Simulation summary

When Al at an interstitial site in ZrO2 (Pca2_1) is calculated with HSE06 (remark: a lower state may be missing; this method missed its lab check), the most positive stable charge state is 3 e and the q_min (lowest stable charge state) is -1 e.